{"formula": "CaPdSi3", "sg": "I4mm", "case": "spin-orbit: if heavy", "xc": "anisotropic Eliashberg theory in r2SCAN", "anisotropic Migdal–Eliashberg critical temperature Tc (r²SCAN, SOC-corrected where applicable) [K]": 3.4}
{"formula": "Ti2InO", "sg": "P63/mmc, hexagonal", "case": "spin-orbit: if heavy", "xc": "anisotropic Eliashberg theory in r2SCAN", "anisotropic Migdal–Eliashberg critical temperature Tc (r²SCAN, SOC-corrected where applicable) [K]": 15.4}
{"formula": "ScB2C2", "sg": "P4/mbm, tetragonal", "case": "spin-orbit: if heavy", "xc": "anisotropic Eliashberg theory in r2SCAN", "anisotropic Migdal–Eliashberg critical temperature Tc (r²SCAN, SOC-corrected where applicable) [K]": 1.3}
{"formula": "Nb2In2N", "sg": "P63/mmc, hexagonal", "case": "spin-orbit: if heavy", "xc": "anisotropic Eliashberg theory in r2SCAN", "anisotropic Migdal–Eliashberg critical temperature Tc (r²SCAN, SOC-corrected where applicable) [K]": 11.7}
{"formula": "Mo4TcSi3", "sg": "I4/mcm", "case": "spin-orbit: if heavy", "xc": "anisotropic Eliashberg theory in r2SCAN", "anisotropic Migdal–Eliashberg critical temperature Tc (r²SCAN, SOC-corrected where applicable) [K]": 6.3}
{"formula": "AlB2-type vanadium diboride", "xc": "anisotropic Eliashberg theory in r2SCAN", "anisotropic Migdal–Eliashberg critical temperature Tc (r²SCAN, SOC-corrected where applicable) [K]": 0.4}
{"formula": "Nb2InN", "sg": "P63/mmc, hexagonal", "case": "spin-orbit: if heavy", "xc": "anisotropic Eliashberg theory in r2SCAN", "anisotropic Migdal–Eliashberg critical temperature Tc (r²SCAN, SOC-corrected where applicable) [K]": 11.2}
{"formula": "ScZrTc4", "sg": "P63mc, hexagonal", "case": "spin-orbit: if heavy", "xc": "anisotropic Eliashberg theory in r2SCAN", "anisotropic Migdal–Eliashberg critical temperature Tc (r²SCAN, SOC-corrected where applicable) [K]": 14.3}
{"formula": "WC-type vanadium nitride", "sg": "P-6m2, hexagonal", "xc": "anisotropic Eliashberg theory in r2SCAN", "anisotropic Migdal–Eliashberg critical temperature Tc (r²SCAN, SOC-corrected where applicable) [K]": 0.0}
{"formula": "Ru4ZnSi3", "sg": "P4/nbm, tetragonal", "case": "spin-orbit: if heavy", "xc": "anisotropic Eliashberg theory in r2SCAN", "anisotropic Migdal–Eliashberg critical temperature Tc (r²SCAN, SOC-corrected where applicable) [K]": 0.0}
{"formula": "CaNb5In4", "sg": "P4/mmm, tetragonal", "case": "spin-orbit: if heavy", "xc": "anisotropic Eliashberg theory in r2SCAN", "anisotropic Migdal–Eliashberg critical temperature Tc (r²SCAN, SOC-corrected where applicable) [K]": 3.8}
{"formula": "L12 titanium trialuminide", "sg": "Pm-3m, cubic", "case": "spin-orbit: if heavy", "xc": "anisotropic Eliashberg theory in r2SCAN", "anisotropic Migdal–Eliashberg critical temperature Tc (r²SCAN, SOC-corrected where applicable) [K]": 0.2}